Task: estimate the r2SCAN+D3(BJ) result for ZrSn2S5Se (space group Cm).
Answer: unit-cell edge length a 13.62 Å, lattice constant b 3.680 Å and lattice parameter c 8.820 Å

Task: estimate the DFT (r2SCAN) result for the Sr-Mg compound SrMg5 (space group P4/mmm).
Answer: unit-cell edge length a 3.638 Å and lattice parameter c 12.11 Å

Task: estimate the DFT (r2SCAN) result for a Se-on-N substitution in delta′-dititanium nitride (1 out of 10).
Answer: unit-cell edge length a 4.212 Å, lattice parameter c 8.941 Å, mean dopant–neighbour distance over the 6 closest atoms 2.333 Å and ΔV/V (per-atom volumes) 5.127 %

Task: estimate the DFT (r2SCAN) result for Fe3Co2Ni2 (space group R3m).
Answer: unit-cell edge length a 2.494 Å, lattice parameter c 43.70 Å, density ρ 8.524 g cm⁻³, mean nearest-neighbour (NN) spacing 2.491 Å and shortest nearest-neighbor distance 2.488 Å

Task: estimate the DFT (PBEsol) result for an Ir-on-Pt substitution (next to 3 Ni and 9 Pt) in Pt-Ni compound Pt3Ni4 (space group R-3m) (doped with 8.33% iridium).
Answer: unit-cell edge length a 2.648 Å, lattice parameter c 43.98 Å, mean dopant–neighbour distance over the 12 closest atoms 2.667 Å and ΔV/V (per-atom volumes) -0.241 %

Q: What does hybrid DFT (HSE06) give for Tl substituting for In in In2Ga3AlSb6 (space group P-4m2) (12.5% Tl) (remark: doubtful: the k-mesh, or the interpolation on it, may be too coarse)?
A: The unit-cell edge length a is 4.465 Å, the lattice parameter c is 18.70 Å and the ΔV/V (per-atom volumes) is 0.363 %.

Q: What does DFT (r2SCAN) give for W substituting for Nb (14-fold site) in Nb8V (space group I4/mmm) (4.17% W)?
A: The unit-cell edge length a is 9.807 Å, the lattice parameter c is 3.266 Å, the mean dopant–neighbour distance over the 14 closest atoms is 2.986 Å and the ΔV/V (per-atom volumes) is -0.390 %.

Q: What does DFT (r2SCAN) give for ordered W0.5Mo0.5 (space group Amm2)?
A: The unit-cell edge length a is 4.473 Å, the lattice constant b is 4.461 Å and the lattice parameter c is 9.483 Å.

Task: estimate the DFT (PBEsol) result for Mg substituting for Ag in AgCu2AuSn2 (space group C2/c) (1 in 6).
Answer: unit-cell edge length a 5.825 Å, lattice constant b 12.58 Å, lattice parameter c 5.858 Å, mean dopant–neighbour distance over the 10 closest atoms 2.858 Å and ΔV/V (per-atom volumes) 0.752 %

Task: estimate the DFT (r2SCAN) result for the Au-Ag compound Au2Ag3 (space group C2/m).
Answer: unit-cell edge length a 9.110 Å, lattice constant b 4.130 Å, lattice parameter c 6.441 Å, density ρ 13.71 g cm⁻³, mean nearest-neighbour (NN) spacing 2.892 Å and ∠(a, c) of the conventional cell 134.2 degrees

Task: estimate the DFT (r2SCAN) result for Bi substituting for Ge in CdZnSiGeAs4 (space group I-4) (1 in 5).
Answer: unit-cell edge length a 5.803 Å, lattice parameter c 11.33 Å, mean dopant–neighbour distance over the 4 closest atoms 2.744 Å and ΔV/V (per-atom volumes) 2.538 %

Task: estimate the DFT (r2SCAN) result for a Na-on-Zn substitution in LiNbO3-type zinc metatitanate (space group R3c) (1 out of 8).
Answer: unit-cell edge length a 5.102 Å, lattice parameter c 13.75 Å, mean dopant–neighbour distance over the 6 closest atoms 2.273 Å and ΔV/V (per-atom volumes) 0.787 %

Task: estimate the DFT (r2SCAN) result for a Re-on-Si substitution in dizirconium silicide (space group I4/mcm) (doped with 25% rhenium).
Answer: unit-cell edge length a 6.637 Å, lattice parameter c 5.348 Å, mean dopant–neighbour distance over the 10 closest atoms 2.802 Å and ΔV/V (per-atom volumes) 1.185 %

Task: estimate the DFT (r2SCAN) result for Pt substituting for Ni in ilmenite NiTiO3 (space group R-3) (1 in 8) (remark: not the ground state).
Answer: unit-cell edge length a 5.033 Å, lattice parameter c 13.85 Å, mean dopant–neighbour distance over the 6 closest atoms 2.178 Å and ΔV/V (per-atom volumes) 2.020 %

Task: estimate the r2SCAN+D3(BJ) result for tantalum nickel telluride (TaNi2Te3) (space group P21/m).
Answer: unit-cell edge length a 7.544 Å, lattice constant b 3.702 Å, lattice parameter c 10.19 Å, density ρ 8.363 g cm⁻³, mean nearest-neighbour (NN) spacing 2.536 Å and ∠(a, c) of the conventional cell 108.1 degrees

Q: What does DFT (PBEsol) give for a Zn-on-Al substitution in antiperovskite Ce3AlC (1 out of 8)?
A: The unit-cell edge length a is 4.851 Å, the mean dopant–neighbour distance over the 12 closest atoms is 3.435 Å and the ΔV/V (per-atom volumes) is -0.182 %.

Task: estimate the DFT (r2SCAN) result for a Te-on-Sb substitution in francium lead antimonide (FrPbSb) (space group C2/m) (1 out of 12).
Answer: unit-cell edge length a 14.51 Å, lattice constant b 4.729 Å, lattice parameter c 9.220 Å, mean dopant–neighbour distance over the 3 closest atoms 3.143 Å and ΔV/V (per-atom volumes) 0.666 %

Task: estimate the DFT (r2SCAN) result for a Ba-on-Sr substitution in LiSr4B3N6 (space group Im-3m) (1 out of 16).
Answer: unit-cell edge length a 7.473 Å, mean dopant–neighbour distance over the 6 closest atoms 2.806 Å and ΔV/V (per-atom volumes) 1.137 %

Task: estimate the DFT (r2SCAN) result for CaCoC2O6 (space group R-3).
Answer: unit-cell edge length a 4.821 Å and lattice parameter c 15.90 Å

Q: What does DFT (r2SCAN) give for Sc4SbTeSe2 (space group P2/m)?
A: The unit-cell edge length a is 6.931 Å, the lattice constant b is 3.992 Å, the lattice parameter c is 6.985 Å, the density ρ is 5.343 g cm⁻³, the mean nearest-neighbour (NN) spacing is 2.770 Å and the ∠(a, c) of the conventional cell is 109.2 degrees.

Q: What does DFT (r2SCAN) give for ScCu2Si2 (space group I4/mmm)?
A: The unit-cell edge length a is 3.807 Å and the lattice parameter c is 10.02 Å.

Q: What does DFT (r2SCAN) give for a vanadium-on-Hf substitution (next to 3 N) in Hf3Zr3CN3 (space group Cm) (1 out of 9)?
A: The unit-cell edge length a is 5.603 Å, the lattice constant b is 3.235 Å, the lattice parameter c is 15.76 Å, the mean dopant–neighbour distance over the 3 closest atoms is 2.192 Å and the ΔV/V (per-atom volumes) is -1.692 %.

Q: What does r2SCAN+D3(BJ) give for Ta2W4PS9Se2 (space group P1) (pair arrangement: intermediate)?
A: The unit-cell edge length a is 9.125 Å, the lattice constant b is 9.107 Å, the lattice parameter c is 10.19 Å and the d_min(P–P) is 4.578 Å.

Task: estimate the DFT (r2SCAN) result for an Ag-on-Sn substitution (6-fold site) in Sn3As2Se6 (space group P-3) (1 out of 9).
Answer: unit-cell edge length a 7.185 Å, lattice parameter c 6.797 Å, mean dopant–neighbour distance over the 6 closest atoms 2.897 Å and ΔV/V (per-atom volumes) -3.187 %